1. Zr2NbRh2 (No. 71): r2SCAN meta-GGA elastic Debye temperature 270.4 K
2. ReRu2Sb (No. 139): r2SCAN meta-GGA energy of formation 0.4 eV/atom
3. TiRhAgAl (No. 119): DFT (PBEsol) lowest optical phonon at the zone centre (negative if imaginary) 119.4 cm⁻¹
4. RbGdSeS (No. 10): DFT (PBEsol) density 5.121 g/cm³, mean distance to the nearest neighbour 2.935 Å, lattice constant a 7.171 Å, lattice constant b 4.142 Å, lattice constant c 8.087 Å, β of the conventional cell 107.2 °
5. FeGe2 (P4/mmm), spins alternating (100) planes: MS0 net moment 0.0 μB/atom
6. ScIn2AlGaN5 (No. 8): DFT (PBEsol) energy of formation -0.7 eV/atom
7. CaGa2Po4 (I422): PET-MAD-S 1.6 (machine-learned potential) lowest optical phonon at the zone centre (negative if imaginary) 41.99 cm⁻¹
8. Ca3Hf2S7 (No. 139): r2SCAN meta-GGA volume 24 Å³/atom
9. HfTe5 (Cmcm), on the lattice of CrTe5: rVV10 density of states within about 0.4 eV of the Fermi level 0.253 states/eV per atom, shear modulus (Hill average) 15.22 GPa, Young's modulus (Hill average) 40.19 GPa, Poisson's ratio (Hill average) 0.320
10. CSi2 (No. 156): DFT (PBEsol) volume 13 Å³/atom
11. AuGe4BiSb4 (No. 3), P = 3 GPa: optPBE-vdW volume 25 Å³/atom
12. FeIr3Ga2 (No. 123): PBEsol+DMFT largest lasting moment of a d shell in the paramagnet 2.858 μB, largest instantaneous moment of a d shell 3.010 μB
13. Y6Al3O2 (No. 139), fixed Y6In3O2 cell: DFT (PBEsol) bulk modulus 58 GPa
14. CrNi3 (Pmmm), +1.5% biaxial strain in the (001) plane: DFT (PBEsol) net moment 0.0 μB/atom
15. Mg3Lu4Ga (No. 123): DFT-LDA density of states within about 0.2 eV of the Fermi level 0.879 states/eV per atom
16. In2Ga3P4As (No. 8), +1% strain applied along the [100] axis: MACE-MPA-0 (machine-learned potential) energy relative to the unstrained cell 0.772 meV/atom, uniaxial stress, positive in tension 1.044 GPa